Simulation summary

crystal & system & theory & vacuum work function [eV] \\
\hline
boron carbide (B$_{13}$C$_{2}$) & (10-11) face, C termination above 2 B & r2SCAN meta-GGA & 4.98 \\